Computed values

crystal; space group; system; method; remark; result
a-InGaZnO (In:Ga:Zn = 1:1:2); -; "O atom (bonded to 1 Ga and 2 Zn; 3.17 Å from the defect) at an O vacancy holding two H (charge 0; as two H on metals; the missing O was bonded to 1 Ga and 2 Zn; nearest metals Ga at 1.9 Å, Zn at 1.9 Å, Zn at 2.1 Å, Zn at 3.1 Å and Ga at 3.3 Å)"; DFT (r2SCAN); "such values missed their lab check; a learned potential made the glass"; "electric quadrupole coupling constant C_Q of the O-17 nucleus 4.71 MHz; quadrupole asymmetry parameter η 0.66"
gas-phase ligand exchange AlF3 + Si(CH3)3(N(CH3)2) → Al(N(CH3)2)F2 + SiF(CH3)3; -; -; ωB97X-D3(BJ); -; "ΔS‡(298 K, 1 bar) relative to separated reactants on the singlet surface -203.5 J/(mol K); ZPE contribution to ΔH‡ relative to the separated reactants on the singlet surface 10.0 kJ mol⁻¹"
reaction Al(iPr-amd)I* → AlI* + iPr-amd* on Al-terminated NiAl(100); -; iPr-amd: N,N'-diisopropylacetamidinate; harmonic transition-state theory on optB88-vdW//rev-vdW-DF2; "the same calculation in rev-vdW-DF2 missed its lab check on barriers; DFT didn't follow the whole path"; "log10(kf/s⁻¹) at 200 °C 2.9; log10(kf/s⁻¹) at 300 °C 4.7; log10(kf/s⁻¹) at 400 °C 5.9; log₁₀(k_−1/s⁻¹), reverse step, per site with θ = 1 for each reacting adsorbate, T = 300 °C 0.2"
the reaction CH3CH2I* → C2H5* + I* on Ru(0001) precovered with 1.9 (MeCp) per nm²; -; 1.59 nm² cell; harmonic transition-state theory on optB88-vdW//rev-vdW-DF2; "the same calculation in rev-vdW-DF2 missed its lab check on clean surfaces' barriers; further bonds break past the saddle"; "log10(kf/s⁻¹) at 200 °C 12.3; log10(kf/s⁻¹) at 300 °C 12.4; log10(kf/s⁻¹) at 400 °C 12.4; log₁₀(k_−1/s⁻¹), reverse step, per site with θ = 1 for each reacting adsorbate, T = 300 °C -0.8"
hydroxylated α-cristobalite SiO2(101) (single silanols, 4.9 OH/nm²); -; "band of the antisymmetric deformation of CH3 bonded to N (the lower in wavenumber of 2 such; one mode per cell) at the reacting site before the step O-Hf(NEtMe)(OH)2* + H2O → O-Hf(OH)3* + HNEtMe (earlier: Hf(NEtMe)4 binds at O-H and loses NEtMe as HNEtMe, then H2O replaces the grafted group's NEtMe with OH, releasing HNEtMe (twice)), cell area 1.6 nm²"; DFT-PBEsol; "not checked against measurements; rough, from few k-points"; IR intensity per cell summed over both in-plane directions 5.9 km/mol
initially clean Cu(111) with 18.2 H atoms added per nm²; -; recoil ejection of Cu from the surface, out-of-plane outward kick to Cu, recoil energy 5.688 eV, surface bonds 9 Cu-Cu and 3 Cu-H, 0.85 Å below the highest atom, 0.66 nm² cell, T 0 K, one MD run; r²SCAN molecular dynamics; -; "normal translational energy En of Cu at time 13.95 fs 5.31 eV; normal translational energy En of Cu at time 24.95 fs 4.97 eV; normal translational energy En of Cu at time 38.15 fs 4.31 eV; normal translational energy En of Cu at time 53.55 fs 3.31 eV; normal translational energy En of Cu at time 71.15 fs 2.13 eV; normal translational energy En of Cu at time 93.15 fs 1.13 eV"
clean (10-10) surface of AlN; -; "reaction SiH2Cl2(g) → SiH2Cl* + Cl* (dissociative adsorption; SiH2Cl goes to the N atom and Cl to the Al atom) at two bonded surface atoms (bare Al and bare N), 1.23 nm² supercell"; rev-vdW-DF2//r²SCAN+rVV10; not checked against measurements; ΔE_ads of the pre-reaction complex (negative when bound) -3.75 eV
ordered Mg0.25Zn0.75Se; P-43m, no. 215; Zn-site Sc (ScZn), ordered phase of the alloy; hybrid DFT (HSE06); -; "nearest-neighbor Sc-Se distance (charge state +1) 2.55 Å; Sc displacement from the ideal lattice site, charge state +1 0.01 Å"
SiH3N(CH3)2* dissociation to N(CH3)2* and SiH3* on the Si-terminated Mo3Si(110) surface at a precoverage of 5.9 I nm⁻²; -; surface cell area 1.35 nm²; optB88-vdW//rev-vdW-DF2; "the same calculation in rev-vdW-DF2 missed its lab check on clean surfaces' barriers; the layer rearranges into a higher form than its reference, and a lower one may exist; it binds differently on the clean surface"; difference in gas-referenced transition-state energy between the covered and clean surfaces (covered − clean) 2.49 eV
clean rutile GeO2 (110) surface; -; ordered monolayer of the sulfonic acid C18H38O3S (R-SO3H → RSO3* + H*, R = octadecyl, H* on a surface anion), Γ = 4.2 molecules nm⁻², 3/cell; r²SCAN+rVV10 on rev-vdW-DF2 geometries; "this kind of calculation missed its lab check; sensitive to the slab's thickness; such changes were mostly too negative; not every molecule is bonded to the surface; protons moved, so the layer isn't quite the equation's product"; coating-induced work function change Δφ from the vacuum level shift under flat-band conditions -2.26 eV
bare Co(0001) substrate; -; ordered monolayer of the carboxylic acid C12H25NO2 (R-COOH → RCOO* + ½ H2, R = 11-aminoundecyl), Γ = 4.76 molecules nm⁻², 1/cell; optB88-vdW on rev-vdW-DF2 geometries; "not checked against measurements; noisy by about 0.05 eV"; Φ_bare 5.24 eV
unpassivated InP(110) surface; -; "etch step *InCl2 + Cl2(g) → *InCl2-Cl + Cl (on 1 P), where Cl is shared with In (Cl2 splitting its Cl-Cl bond; once the site has reacted with 2 Cl2), 1.47 nm² surface cell"; r²SCAN+rVV10; "the reference surface relaxed to a lower form; the saddle covers only a later part of the step"; "Bader charge on the reacting P atom in the transition state -0.18 e; Bader charge on the reacting In atom in the transition state 1.46 e"
hydroxylated (-111) surface of monoclinic HfO2 with 2.3 terminal and 2.3 bridging OH groups per nm²; -; "Si atom (in C4H12NSi; bonded to 2 H and N, and to O of the surface) of the adsorbed product of the step O-H* + SiH2(NEt2)2 → O-SiH2(NEt2)* + HNEt2, areal coverage of 0.76 per square nanometer"; PBEsol ΔSCF on r²SCAN+rVV10 geometries; "not checked against measurements; the product may have lower forms"; ΔBE Si 2p3/2 vs. isolated SiH2(NEt2)2 molecule (Si bonded to 2 H and 2 N) 0.00 eV
P-4m2 phase of Si3Ge with manganese substituted for 6.25% of its germanium atoms (7.5×10²⁰ dopants per cm³); -; ordered alloy, neutral dopants in a periodic supercell, undoped r2SCAN lattice parameters, without SOC; LAK on r²SCAN geometries; "not checked against measurements; one dopant per cell can't show mixed charge states"; host-band free-carrier count per dopant 0.00
HfO2/SiO2/Si(001); -; "Hf atom (bonded to 6 O at 1.95 to 2.47 Å; 2.5 Å from the defect's centre; 0.6 Å into the amorphous HfO2 from the SiO2/HfO2 interface nearest the channel's upper face) at an O vacancy (charge 0; 1.6 Å into the amorphous HfO2 from the SiO2/HfO2 interface nearest the channel's upper face) in a stack"; r²SCAN ΔSCF on HSE06 geometries; "atoms' shifts narrowly missed their lab check; one small model of the interface; atoms move off their sites; the defect has rebonded away from its first site; a final state kept from drawing electrons into an empty level; the frozen core made Hf's shifts 21% too large in test molecules"; Hf 4f CLS vs. mean BE inside defect-free a-HfO2 -0.38 eV
bare anatase TiO2(101); -; reaction Ti(CH3COO)* + CH3COOH(g) → Ti(CH3COO)2* + H* (on O) at a top Ti atom (originally bonded to 5 O), 1.55 nm² cell; r²SCAN+rVV10; "not checked against measurements; a state may be metastable"; reaction energy ΔE for taking up the ligand -1.15 eV
cobalt monosilicide; P2_13, no. 198; freestanding 0.76-nm-thick (111)-oriented thin film, top surface Co-terminated (cut 0.71 Å above the next Si layer), bottom surface different, 12 atomic layers, ordered O coverage of 3 nm⁻² on the top surface only; RPBE on rescaled r²SCAN geometries; not checked against measurements; energy of adsorption per oxygen atom from 1/2 O2, negative when bound, neglecting zero-point vibrations -2.83 eV
wurtzite GaN; P63mc; In on Ga's site next to interstitial F, charge -1, Cs symmetry, local vibrational mode: the 3rd highest of 7 found about its light atoms, mostly of atoms other than the defect's F; RPBE at r²SCAN's lattice; further local modes may be missing; harmonic wavenumber 784 1/cm
α-aluminium oxide; R-3c, no. 167; Rh interstitial (Rh(i)), charge +2, spin 1/2, about Ci symmetry, nucleus: Al with 6 O at 1.82 to 1.99 Å, 3.73 Å from the atom with the most spin, mean of 2 alike; r²SCAN on HSE06 geometries; -; "²⁷Al quadrupolar coupling constant -3.78 MHz; integrated spin magnetization in the atom's Voronoi volume 0.004 electrons"
nitrogen- and chlorine-codoped monoclinic ZrO2, space group P21/c, with N on 1.56% and Cl on 1.56% of anion sites; -; no applied stress or strain, modeled with a Zr32O62NCl cell; r²SCAN+rVV10; -; "mean qB(Zr) 2.67 e; mean qB(O) -1.34 e; mean qB(N) -1.67 e; mean qB(Cl) -0.70 e"
amorphous Al2O3/amorphous InGaZnO4 heterostructure; -; "In atom (bonded to 5 O at 2.11 to 2.47 Å and 1 N at 2.17 Å; bonded to the added N; 0.6 Å into the amorphous Al2O3 from the interface) at an O vacancy with added N (charge +4; spin moment 1 μB; 1.5 Å into the amorphous Al2O3 from the interface) in a stack"; PBEsol ΔSCF on HSE06 geometries; "atoms' shifts narrowly missed their lab check; one small model of the interface; includes a wider rearrangement of the stack; an unsure alignment; atoms move off their sites"; "initial-state In 3d binding energy shift relative to the same atom in the defect-free structure 0.67 eV; contribution of final-state screening to the indium 3d XPS shift compared with the same atom without the defect -0.16 eV"
m-zirconium oxide; -; Zr-site Ti neighboring O-site N (TiZr–NO), charge +2, spin 1/2, on the O site with 3 Zr at a mean 2.09 Å, about C1 symmetry, nucleus: N with 1 O at 1.36 Å, 1 Ti at 2.02 Å and 1 Zr at 2.37 Å, part of the defect and with the most spin; r²SCAN on HSE06 geometries; in a test radical the isotropic part was over 25% off the all-electron value; "¹⁴N isotropic hyperfine coupling constant 57.2 MHz; dipolar hyperfine coupling T of ¹⁴N (A∥ = A_iso + 2T) 40.4 MHz"
a-InGaO (In:Ga = 2:1); -; "O atom (bonded to 2 In and 2 Ga; 2.51 Å from the defect) at an O vacancy holding two H (charge 0; as two H on metals; the missing O was bonded to 1 In and 2 Ga; nearest metals Ga at 1.9 Å, Ga at 2.0 Å, In at 2.5 Å, In at 3.1 Å and In at 3.3 Å)"; DFT (r2SCAN); "such values missed their lab check; a learned potential made the glass"; "electric quadrupole coupling constant C_Q of the O-17 nucleus -2.35 MHz; quadrupole asymmetry parameter η 0.80"
GaSb (F-43m) with Ge on 6.25% of the Ga sites (1.1×10²¹ cm⁻³); -; periodic array of neutral dopants, at the undoped r2SCAN+rVV10 lattice, no spin-orbit coupling; LAK on r²SCAN geometries; not checked against measurements; "Fermi energy measured from the bottom of the conduction band for rigid filling of the undoped host bands with as many electrons 0.571 eV; Fermi-level density of states N(EF) for the same number of electrons in rigid host bands 6.7e+21 per eV per cm³"